Calculated properties

When Al2Ir (Fm-3m, No. 225) (-2% uniaxial strain along [111]) is calculated with HSE06, the density of states within about 0.2 eV of the Fermi level is 0.352 states/eV per atom and the mean Fermi velocity is 10.15 10⁵ m/s.

When CoCuIrNb (F-43m, No. 216) is calculated with HSE06, the density of states within about 0.2 eV of the Fermi level is 0.101 states/eV per atom.

When Al2AuGeSr (I4mm, No. 107) (on the lattice of SrAuIn2Ge) is calculated with r2SCAN, the density of states within about 0.2 eV of the Fermi level is 0.277 states/eV per atom.

When NbSe2Te4Zr2 (P3m1, No. 156) is calculated with LDA, the density of states within about 0.2 eV of the Fermi level is 0.445 states/eV per atom.

When HfSe4W (P2/m, No. 10) (+2.25% biaxial strain in the (001) plane, other dimensions held) is calculated with r2SCAN, the density of states within about 0.2 eV of the Fermi level is 0.584 states/eV per atom.

We ran LDA on Cd5SSe4 (I4/m, No. 87) and found that its density of states within about 0.2 eV of the Fermi level is 0.307 states/eV per atom.

We ran r2SCAN+rVV10 on B2CrV (Amm2, No. 38) (on the lattice of TiVB2) and found that its density of states within about 0.2 eV of the Fermi level is 0.600 states/eV per atom and its mean Fermi velocity is 3.150 10⁵ m/s.

We ran r2SCAN+rVV10 on FeMn5 (Cm, No. 8) (-0.8% biaxial strain in the (100) plane) and found that its density of states within about 0.2 eV of the Fermi level is 1.157 states/eV per atom.

We ran SOGGA11 on CuNiYZn (R3m, No. 160) (-1% uniaxial strain along [11-20]) and found that its density of states within about 0.2 eV of the Fermi level is 0.612 states/eV per atom, its mean Fermi velocity is 4.965 10⁵ m/s, its energy relative to the unstrained cell is 0.633 meV/atom and its uniaxial stress, positive in tension is -0.955 GPa.

We ran r2SCAN+SOC on AlNbTi2 (P4/mmm, No. 123) (on the lattice of Ti2MoAl) and found that its density of states within about 0.2 eV of the Fermi level is 0.953 states/eV per atom and its mean Fermi velocity is 3.688 10⁵ m/s.

When Cu3Ag (P63/mmc) is calculated with MS-PBEl, the density of states within about 0.2 eV of the Fermi level is 0.324 states/eV per atom.

When Co2CuZr3 (Cmmm, No. 65) is calculated with r2SCAN, the density of states within about 0.2 eV of the Fermi level is 0.902 states/eV per atom.

We ran TM on Ag4Mo (I4/mmm, No. 139) and found that its density of states within about 0.2 eV of the Fermi level is 0.435 states/eV per atom.

We ran r2SCAN on Co2Ga3Zr3 (P-62m, No. 189) and found that its density of states within about 0.2 eV of the Fermi level is 0.531 states/eV per atom.

We ran r2SCAN on Mn6NiBi2 (P-62m) (-3% biaxial strain in the (10-10) plane) and found that its density of states within about 0.2 eV of the Fermi level is 0.281 states/eV per atom, its largest spin moment on one atom is 4.131 μB, its energy relative to the unstrained cell is 8.585 meV/atom and its mean in-plane stress, positive in tension is -2.386 GPa.

When Al3Se2Te2 (C2/m, No. 12) (-0.75% biaxial strain in the (100) plane) is calculated with r2SCAN, the density of states within about 0.2 eV of the Fermi level is 0.212 states/eV per atom, the energy relative to the unstrained cell is 0.949 meV/atom and the mean in-plane stress, positive in tension is -0.876 GPa.